In₂Ti₅O₁₂ (space group No. 12) was studied in r2SCAN meta-GGA, where its net magnetic moment μ equals 0.0 μ_B/atom.
Within r2SCAN meta-GGA, Hf₂TiOs₂Pt₂ (space group No. 139) is found to have a net magnetic moment μ of 0.0 μ_B/atom.
Sr₃SnTe₄ (space group No. 65) was studied in HSE06 hybrid DFT, where its net magnetic moment μ equals 0.0 μ_B/atom.
Within HSE06 hybrid DFT, Ba₄Sr₃O₂(O₂)₅ (space group No. 15) is found to have a net magnetic moment μ of 0.0 μ_B/atom.